Compound & Symmetry & Theory & Calculated band gap E$_{g}$ [eV] \\
\hline
Ni$_{5}$OF$_{8}$ & Immm & r²SCAN+U & 4.57 \\
CaMgSbBr & P63mc & HSE & 2.35 \\